DFT results

According to HSE06, tetragonal TiTa₂Sb (P4₂/mmc, no. 131) (in the TiV₂Sb lattice) has a near-Fermi-level density of states (DOS, window half-width ≈ 0.2 eV) of 0.606 states/eV per atom.

At the WC level, NbTiC (P4/nmm) shows a near-Fermi-level density of states (DOS, window half-width ≈ 0.2 eV) of 0.722 states/eV per atom.

At the revTPSS level, rhombohedral CuSnAsSb (R3m, no. 160) shows a near-Fermi-level density of states (DOS, window half-width ≈ 0.2 eV) of 0.468 states/eV per atom and a Fermi velocity averaged over the Fermi surface of 5.393 10⁵ m/s.

At the HSE12s level, V3S2 (I4/mmm) shows a near-Fermi-level density of states (DOS, window half-width ≈ 0.2 eV) of 0.628 states/eV per atom.

According to MS2, MoNiCuAl (F-43m) (on the lattice of TiNiCuAl) has a near-Fermi-level density of states (DOS, window half-width ≈ 0.2 eV) of 0.836 states/eV per atom, a Fermi velocity averaged over the Fermi surface of 2.479 10⁵ m/s, a spin polarization around the Fermi energy of 36.65 % and a largest local spin magnetic moment μ_spin of 0.750 μB.

At the PBEsol level, monoclinic Zn₂Ge₂Bi₃As (C2, no. 5) (in the Zn₂Sn₂Bi₃As lattice) shows a near-Fermi-level density of states (DOS, window half-width ≈ 0.2 eV) of 0.118 states/eV per atom.

At the PBEsol level, tetragonal Pt₂AgCu (P4mm, no. 99) shows a near-Fermi-level density of states (DOS, window half-width ≈ 0.2 eV) of 0.840 states/eV per atom, a Fermi velocity averaged over the Fermi surface of 4.121 10⁵ m/s, a GH of 68.42 GPa, a Young's modulus E in the Hill approximation of 184.5 GPa, an elastic stiffness c11 of 331.2 GPa and an elastic stiffness c12 of 124.8 GPa.

At the PBEsol level, tetragonal CaLa₂Ga₃ (P4/mmm, no. 123) (-2.4% [001] uniaxial strain) shows a near-Fermi-level density of states (DOS, window half-width ≈ 0.2 eV) of 0.787 states/eV per atom, an E(ε) − E(0) of 0.949 meV per atom and a tension-positive uniaxial stress of -0.635 GPa.

According to PBEsol, MgHfAu2 (Fm-3m) (on the lattice of MgHfPd2) has a near-Fermi-level density of states (DOS, window half-width ≈ 0.2 eV) of 0.451 states/eV per atom and a Fermi velocity averaged over the Fermi surface of 6.739 10⁵ m/s.

At the HISS level, Sc3Sb2 (R-3m) shows a near-Fermi-level density of states (DOS, window half-width ≈ 0.2 eV) of 0.724 states/eV per atom.

According to PBEsol, Zr2W3Al (R-3m) has a near-Fermi-level density of states (DOS, window half-width ≈ 0.2 eV) of 0.929 states/eV per atom, a GH of 76.46 GPa, a Young's modulus E in the Hill approximation of 202.5 GPa, an elastic stiffness c11 of 321.4 GPa, an elastic stiffness c12 of 173.3 GPa and an elastic stiffness c13 of 108.8 GPa.

According to MS0, tetragonal Pd₄GeSi (P4/mmm, no. 123) (remark: doubtful) has a near-Fermi-level density of states (DOS, window half-width ≈ 0.2 eV) of 0.316 states/eV per atom.

At the LDA level, trigonal Ga₂Al₂N₃As (P3m1, no. 156) (pressurized to 5 GPa) shows a near-Fermi-level density of states (DOS, window half-width ≈ 0.2 eV) of 0.163 states/eV per atom.

According to r2SCAN, Co2Sn3Pb (Fmm2) (at 2 GPa) has a near-Fermi-level density of states (DOS, window half-width ≈ 0.2 eV) of 0.479 states/eV per atom.

According to HSE06, orthorhombic HfTiC (Pmn2₁, no. 31) has a near-Fermi-level density of states (DOS, window half-width ≈ 0.2 eV) of 0.423 states/eV per atom.

At the PBEsol level, hexagonal Hf₃ZnAl₃Si₂ (P6̄2m, no. 189) shows a near-Fermi-level density of states (DOS, window half-width ≈ 0.2 eV) of 0.515 states/eV per atom, a GH of 69.56 GPa, a Young's modulus E in the Hill approximation of 177.9 GPa, an elastic stiffness c11 of 211.5 GPa, an elastic stiffness c12 of 99.82 GPa and an elastic stiffness c13 of 96.43 GPa.

At the HSE06 level, cubic TaW₂Ru (F4̄3m, no. 216) shows a near-Fermi-level density of states (DOS, window half-width ≈ 0.2 eV) of 0.529 states/eV per atom and a Fermi velocity averaged over the Fermi surface of 4.794 10⁵ m/s.

At the LDA level, Al4BAs3Bi2 (R3m) shows a near-Fermi-level density of states (DOS, window half-width ≈ 0.2 eV) of 0.080 states/eV per atom.

At the HSE06 level, Ti2HfVGe2 (P-4m2) shows a near-Fermi-level density of states (DOS, window half-width ≈ 0.2 eV) of 0.540 states/eV per atom.

At the PBEsol level, hexagonal TiIrGe (P6̄m2, no. 187) (uniaxial strain ∥ [0001]: +1.5%, transverse dimensions constant) shows a near-Fermi-level density of states (DOS, window half-width ≈ 0.2 eV) of 0.700 states/eV per atom, a Fermi velocity averaged over the Fermi surface of 4.010 10⁵ m/s, an E(ε) − E(0) of 3.789 meV per atom and a tension-positive uniaxial stress of 5.144 GPa.

According to r2SCAN, SrMgZn5 (I-4m2) (on the lattice of SrMgAu5) has a near-Fermi-level density of states (DOS, window half-width ≈ 0.2 eV) of 0.316 states/eV per atom.

According to HSE06, trigonal PbSi₄C₄Sn (P3m1, no. 156) (in the GeSi₄C₄Sn lattice) has a near-Fermi-level density of states (DOS, window half-width ≈ 0.2 eV) of 0.261 states/eV per atom.

According to HSE06, tetragonal Ca₂AlN₄ (I4/mmm, no. 139) has a near-Fermi-level density of states (DOS, window half-width ≈ 0.2 eV) of 0.591 states/eV per atom.

According to r2SCAN, rhombohedral LaPdCuGa (R3m, no. 160) has a near-Fermi-level density of states (DOS, window half-width ≈ 0.2 eV) of 0.631 states/eV per atom, a Fermi velocity averaged over the Fermi surface of 4.573 10⁵ m/s, an unscreened plasma energy averaged over polarisation directions of 4.916 eV, an ωp (basal plane) of 5.691 eV, an ωp ∥ c of 2.781 eV and a ⟨ρλ⟩ (orientational average) of 12.94 10⁻¹⁶ Ω m².

At the PBEsol level, tetragonal HfPtCu₂ (P4/mmm, no. 123) shows a near-Fermi-level density of states (DOS, window half-width ≈ 0.2 eV) of 0.920 states/eV per atom.

At the HSE06 level, tetragonal PbGe₂ (I4₁/amd, no. 141) (in the SnGe₂ lattice) shows a near-Fermi-level density of states (DOS, window half-width ≈ 0.2 eV) of 0.073 states/eV per atom.

At the optB88-vdW level, trigonal Ru₇Rh₂ (P3̄1m, no. 162) shows a near-Fermi-level density of states (DOS, window half-width ≈ 0.2 eV) of 1.074 states/eV per atom.

At the mBEEF level, HfAuCu4 (F-43m) shows a near-Fermi-level density of states (DOS, window half-width ≈ 0.2 eV) of 0.487 states/eV per atom.

At the LDA level, Rh3CuNi4 (P4/mmm) (on the lattice of Rh3CuAl4) shows a near-Fermi-level density of states (DOS, window half-width ≈ 0.2 eV) of 1.908 states/eV per atom and a largest local spin magnetic moment μ_spin of 0.000 μB.

At the r²SCAN+D3(BJ) level, tetragonal ScNbGe (P4/nmm, no. 129) shows a near-Fermi-level density of states (DOS, window half-width ≈ 0.2 eV) of 0.951 states/eV per atom.

According to r2SCAN, MoSi (P4/nmm) has a near-Fermi-level density of states (DOS, window half-width ≈ 0.2 eV) of 0.328 states/eV per atom, a GH of 158.3 GPa, a Young's modulus E in the Hill approximation of 387.2 GPa, an elastic stiffness c11 of 361.3 GPa, an elastic stiffness c12 of 148.8 GPa and an elastic stiffness c13 of 163.3 GPa.

According to SCAN, hexagonal RuW₃CN₃ (P6̄m2, no. 187) has a near-Fermi-level density of states (DOS, window half-width ≈ 0.2 eV) of 0.493 states/eV per atom.